Computed values

Cs2HgGeBr6 in P4/mmm, -3% biaxial strain in the (001) plane by PBEsol => a 5.320 Å, length of lattice vector c 22.73 Å, ρ 5.258 g/cm^3, avg. NN distance rNN 2.895 Å, shortest Hg–X distance (X in the first shell) 2.668 Å, longest center-to-vertex distance in the Hg coordination polyhedron 3.097 Å
GaInSb2 in #156, uniaxial strain ε = -1.5% along [0001] by PBEsol => a 4.467 Å, length of lattice vector c 7.244 Å, ρ 5.678 g/cm^3, avg. NN distance rNN 2.687 Å, shortest Sb–X distance (X in the first shell) 2.639 Å, longest center-to-vertex distance in the Sb coordination polyhedron 2.801 Å